{"formula": "pentatitanium trisilicide", "sg": "P63/mcm, #193", "case": "zinc-on-titanium substitution (Zn(Ti)), lowest-energy inequivalent site", "xc": "DFT-r2SCAN", "magnetic moment of Zn [μB]": 0.02, "relaxation volume [Å³]": -1.8, "shortest Zn-Ti distance [Å]": 2.56, "shortest Zn-Si distance [Å]": 2.64}